DFT results

r2SCAN+rVV10 predicts that the band of the symmetric Si-C stretch of CH3 bonded to Si (mixed with the motion of the slab's own bonds; one mode per cell) at the reacting site after the step O-H* + SiMe3(OEt) → O-SiMe3* + EtOH on amorphous SiO2 with 4.1 OH per nm² (1.5 nm² cell) (remark: not checked against measurements; one small patch, and a learned potential made the glass; the product may have lower forms; less sure, as it couples to atoms that were held) has an IR intensity per cell from the dynamic dipole normal to the surface of 7.6 km/mol. GGA-PBEsol predicts that the band of the Ge-Cl stretch of Cl bonded to Ge (one mode per cell) at the reacting site before the step SiCl2(g) + Cl* → SiCl3* (at a surface Ge atom next to Si) on Cl-passivated Si(001)-2×1 (supercell cross-section 2.4 nm²) (remark: not checked against measurements; rough, from few k-points) has a per-cell infrared absorption intensity summed over x and y in the surface plane of 16 km/mol.